Computed values

- Cd2Sb3Br [C2/c, no. 15]: G₀W₀@r2SCAN calculated G₀W₀ quasiparticle band gap 1.44 eV
- C16 Zr2Ni [I4/mcm], (100) surface, no spin: r2SCAN+rVV10 work function 3.83 eV
- ZrMoSb4 [Cm, no. 8]: r²SCAN compression modulus 94 GPa
- Pd4Pt5Al4 [I4/m, no. 87]: r²SCAN magnetization M 0.00 μB per atom
- tetragonal barium molybdate: r²SCAN depth of the electron polaron state below the conduction band minimum 1.95 eV, E_ST (electron) 0.88 eV, Mo-centered electron polaron level depth 1.95 eV
- Sr16Co7Nb8SbO48 [C2/m, no. 12]: r2SCAN+U formation enthalpy -2.82 eV atom⁻¹
- Ti2MnOs [Fm-3m, no. 225], (1 1 0) face: r²SCAN surface energy 2.36 J m⁻²
- inverse spinel Zn2SnO4 [Imma]: r2SCAN+rVV10 ρ 6.45 g cm⁻³, E_compound − E_competing phases 13 meV/atom, cohesive energy of the solid 4.35 eV atom⁻¹; vs experimental value: Zn2SnO4 (spinel, Fd-3m): density 6.393 g/cm³ (X-ray density)